Computed values

DFT-HSE06 gives interstitial H in amorphous In-W oxide (In:W = 14:1) (Fermi level at the conduction band minimum, against ½H2) (remark: a learned potential made the glass; not checked against measurements; single trapped electrons weren't searched, and may be lower in hybrids) an inter-sample standard deviation of the defect formation energy at its most stable site, charge +1 of 0.17 eV and a s.d. across samples of the lowest-energy-site defect formation energy (charge state -1, hydride-only data for charge state -1) of 0.18 eV.